Computed values

Formula	Case	Method	Perpendicular kinetic energy E⊥ of SiF3 at 16.3 fs [eV]	Perpendicular kinetic energy E⊥ of SiF3 at 34.3 fs [eV]	Perpendicular kinetic energy E⊥ of SiF3 at 55.3 fs [eV]	Perpendicular kinetic energy E⊥ of SiF3 at 85.3 fs [eV]	Perpendicular kinetic energy E⊥ of SiF3 at 134.8 fs [eV]
Si(100)(2×1) with H–Si–Si–H dimers after taking up 3.4 × 10¹⁴ HF/cm²	recoil ejection of SiF3 from the surface, single trajectory, recoil energy 4.776 eV, whole SiF3 group kicked along the outward surface normal, 1 Si–Si bond to the surface, group's Si atom 1.08 Å below the topmost atom, 1.18 nm² cell, 0 K	r2SCAN molecular dynamics	4.03	2.91	1.85	0.83	0.21